With PBEsol ΔSCF on r2SCAN+rVV10 geometries, we obtain for a surface Ir atom (bonded to 9 Ir, and to C of the adsorbate; 0.1 Å above the adsorbate-free surface's top heavy atom) beside intact adsorbed CF3COOH on clean (111) surface of iridium (coverage = 0.98/nm2) (remark: its lab check passed, but had no case like this) an E_B(Ir 4f7/2) (E_F = 0, calibrated to one experimental line) of 60.49 eV and a XPS chemical shift of Ir 4f7/2 from the substrate component of -0.31 eV.